Simulation summary

At the rVV10 level, cubic GaN (pressure: 1.5 GPa) shows an enthalpy relative to the P63/mmc phase of -417.0 meV per atom.